Computed values

Ga₂O₃ in the amorphous state, O atom (bonded to 3 Ga; 2.54 Å from the defect) at interstitial H (charge -1; as a hydroxyl; nearest metals Ga at 2.4 Å, Ga at 2.4 Å, Ga at 2.8 Å, Ga at 3.2 Å and Ga at 3.4 Å) by DFT (r2SCAN) (remark: not checked against measurements; a learned potential made the glass; metals trap two of the electrons, and in HSE06 such forms are almost never as stable as charge +1; includes a lasting rearrangement of the glass; without the cell's charged background, about 0.2 eV higher per unit of positive charge; with the core hole its sign may differ) -> initial-state chemical shift of the O 1s binding energy from its mean in the defect-free film -0.58 eV, initial-state chemical shift of the O 1s XPS binding energy from the same atom's defect-free value -0.52 eV
amorphous In2O3, In atom (bonded to 6 O; 2.72 Å from the defect) at interstitial H (charge -1; as a hydroxyl; nearest metals In at 2.6 Å, In at 2.7 Å, In at 3.0 Å, In at 3.2 Å and In at 3.2 Å) by LAK on r2SCAN geometries (remark: such values missed their lab check, which had only other elements; a learned potential made the glass; it may ionize in a larger cell; metals trap two of the electrons, and in HSE06 such forms are almost never as stable as charge +1; includes a lasting rearrangement of the glass) -> ¹¹⁵In nuclear quadrupole coupling constant (C_Q) 258 MHz
one more CH adsorbate on a Ru(0001) slab preloaded with 9.8 CH per nm², 1.02 nm² cell by rev-vdW-DF2 -> nearest-neighbour C_ads–Ru_surf distance 1.98 Å, length of the C–H bond in the adsorbed state 1.10 Å
the gas-phase oxidative addition Ru(C6H6) + SiH2Cl2 → RuH(SiHCl2)(C6H6) by PW6B95-D3(BJ)//ωB97X-D3(BJ) (ωB97X-V for some structures) (remark: the same calculation in ωB97M-V missed its lab check on transition metals' reaction enthalpies) -> Δ_rH(298 K) -241.6 kJ/mol